Calculations on MgGaAlO₄ [P4₁22, No. 91] with r2SCAN meta-GGA yield a volume of 9.6 Å³ per atom.
Calculations on LiScSb [P4/nmm, No. 129] with r2SCAN+rVV10 (remark: the magnetic order is undecided) yield a net moment of 0.26 μB per atom.
With r2SCAN meta-GGA, we obtain for the (001) surface of BaNi2Ge [Pmmn] (no spin) a work function of 1.59 eV.
Calculations on Cs2Zn3SnP4 [Ibam] with r2SCAN+rVV10 yield a density of 4.69 g/cm³, an energy above competing phases of 10 meV/atom and a cohesive energy of 2.86 eV/atom.
With r2SCAN meta-GGA, we obtain for copper at an interstitial site in Nd₂Hf₂O₇ pyrochlore (remark: 4f moments left out) a change of the cell's net moment with one Cu atom added of 1 μB.
Calculations on Rb₆PdGe₂ [R3̄m, No. 166] with r2SCAN meta-GGA yield a volume of 40.7 Å³ per atom.
With the Bethe-Salpeter equation (on r2SCAN's bands, from HSE06's gap), we obtain for MgS [F-43m] (gap: HSE06) a photon energy of the first bright exciton (counted from HSE06's gap) of 4.29 eV.
Calculations on SrY₂Se₄ [Pnma, No. 62] with r2SCAN meta-GGA yield a net moment of 0.00 μB per atom.